Simulation summary

Task: estimate the a mean-field microkinetic model on RPBE//rev-vdW-DF2 (worse than guessing on published processes) result for Mo(110) surface under thermal ALD of Mo with Mo(CH2CHCHCH2)3, O2 and CH3OH supplied in turn (doses: 10 Pa for 2 s then 100 Pa for 10 s then 100 Pa for 10 s, with 5 s purges) (remark: this model missed its lab check; the precursor already loosens a ligand as it lands; the model has no sink for the precursor's carbon, so any that stays limits growth; saturation is unsure, as dense layers rebuild the surface; no growth of Mo, with solid Mo4O11 favoured; that may be false, as this functional puts deposition too far uphill).
Answer: net areal density of Mo atoms added per cycle at 100 °C 0.00 atoms/nm²